Computed values

Pa6NCl15 (space group Im-3m)
functional: r2SCAN+rVV10
formation energy per atom: -2.06 eV/atom

FeGeIrO$_{6}$ (space group P$\bar{3}$1c)
functional: r2SCAN+U
Pugh ratio (K/G): 2.16
longitudinal sound velocity v$_{L}$: 6.57 km/s
transverse speed of sound: 3.52 km/s
mean sound velocity v$_{m}$: 3.93 km/s
T$_{D}$: 539 K
theoretical minimum κ$_{L}$: 1.6 W m⁻¹ K⁻¹

Cs$_{2}$NpBr$_{4}$F$_{2}$ (space group C2/m)
functional: r2SCAN+rVV10 shifted to the HSE06 gap
zero-frequency electronic refractive index: 1.73
high-frequency dielectric constant ε$_{∞}$: 2.98
refractive index at 589 nm: 1.76
double refraction at long wavelengths: 0.106
Δn at 589 nm: 0.122
reciprocal dispersive power: 34

K$_{2}$GaCl$_{4}$F (space group P4/mmm)
functional: r2SCAN+rVV10
effective hole mass parallel to the ab plane: 1.1 m0
m$_{h}$* (∥ c): 10 m0